{"formula": "body-centered cubic elemental potassium", "xc": "revTPSS", "B_0 [GPa]": 3, "expt.": "bulk modulus 3.1 GPa (isothermal, static compression)"}
{"formula": "Cu2Mg", "sg": "Fd-3m", "xc": "GGA-PBEsol", "B_0 [GPa]": 105, "expt.": "bulk modulus 89.4 GPa (Voigt average from measured stiffnesses)"}